- monoclinic NiPt₇Al₄ (Pm, No. 6): r²SCAN mean distance from Pt to its 13 nearest neighbours 2.783 Å, mean distance from Ni to its 13 nearest neighbours 2.746 Å
- Ti3Co3NiPtAl2 (Cm): r²SCAN mean distance from Pt to its 13 nearest neighbours 2.763 Å, mean distance from Ni to its 13 nearest neighbours 2.729 Å